[HSEsol] HgGaTeI (space group P3m1), nanosheet, 3 layers thick: calculated bandgap = 1.09 eV
[PET-OMat-S (machine-learned potential)] TaNb14Rh (space group P4/mmm), V_Nb[0] (site 2 of 5), 32-atom supercell, referenced to the pure elements: formation energy E_f = 2.36 eV
[AK13] Ba2OTe (space group P4/nmm), P_O, on 1 of 8 sublattice sites (remark: doubtful): calculated largest gap near EF = 1.704 eV [experiment: undoped Ba2OTe (P4/nmm): optical gap = 3.0 eV (approximate value)]
[SevenNet-0 (machine-learned potential)] MgAl2Se4 (space group P-42m), neutral Se-on-Mg antisite, 28-atom cell, from the pure elements (remark: doubtful): formation energy E_f = 3.26 eV
[HSE06] D022 TaAl3, Au_Ta, on 1 of 9 sublattice sites: substitution energy = 1.90 eV
[vdW-DF2] Sc5Bi4Se(001) surface (space group I4/mmm), t_film = 14.6 Å (remark: doubtful: it includes the strain energy of another functional's geometry): surface formation energy = 0.41 J/m2
[r2SCAN] Pd2Au3Sn2(001) surface (space group C2/m), t_film = 7.7 Å: surface formation energy = 0.88 J/m2
[HISS] FePt5Zn4(110) surface (space group P4/mmm), t_film = 4.0 Å (remark: doubtful: it includes the strain energy of another functional's geometry): surface formation energy = 1.83 J/m2
[HSE12s] Y2RuNi3Ga4 (space group P-4m2), Sn_Ga (site 2 of 3), on 1 of 16 sublattice sites: density of states within about 0.4 eV of the Fermi energy = 0.406 states/eV per atom
[HSE06] Ga5P4Sb(010) surface (space group Cm), t_film = 3.9 Å: mean nearest-neighbour distance = 2.323 Å, z_max − z_min of the slab's atomic positions = 3.350 Å, min. internuclear distance = 2.286 Å
[OFR2] PbCd3Se3Te (space group Pmm2), neutral Cd vacancy (next to 2 Se and 2 Te), 32-atom cell, from the pure elements (remark: doubtful: it includes the strain energy of another functional's geometry): formation energy E_f = 2.50 eV
[PBEsol] RbMnO2 (space group P-1), N_O (site 4 of 6), on 1 of 12 sublattice sites (remark: not the ground state): net magnetic moment of the simulation cell (spin only) = 23 Bohr magnetons, largest local spin magnetic moment μ_spin = 3.203 Bohr magnetons